With r²SCAN+rVV10, we obtain for B4La2Ni5 [#12] a formation energy from the elements of -0.48 eV per atom. With r2SCAN meta-GGA, we obtain for Al5BaNi2 [#71] a formation energy from the elements of -0.48 eV per atom. Calculations on Pt3Te2 [#164] with r2SCAN meta-GGA yield a formation energy from the elements of -0.21 eV per atom. Calculations on CuHfNaSe3 [#62] with r2SCAN meta-GGA yield a formation energy from the elements of -1.23 eV per atom. Calculations on CaMo2O4 [#119] with HSE06 hybrid DFT yield a formation energy from the elements of -2.06 eV per atom. Calculations on As2BaGa2 [#10] with r2SCAN meta-GGA yield a formation energy from the elements of -0.79 eV per atom. With r2SCAN meta-GGA, we obtain for Fe2Co2Al [R-3m] a formation energy from the elements of -0.28 eV per atom. With r²SCAN+rVV10, we obtain for CuPdSe2 [#12] a formation energy from the elements of -0.18 eV per atom. Calculations on AlC2Ta2Ti [#194] with r2SCAN meta-GGA yield a formation energy from the elements of -0.77 eV per atom. With r²SCAN+rVV10, we obtain for MgCd3Te4 [P-43m] a formation energy from the elements of -0.65 eV per atom. With r²SCAN+rVV10, we obtain for La4Se2Br3 [P-3m1] a formation energy from the elements of -2.04 eV per atom. Calculations on La5Ge3N [Pnma] with r²SCAN+rVV10 yield a formation energy from the elements of -1.09 eV per atom.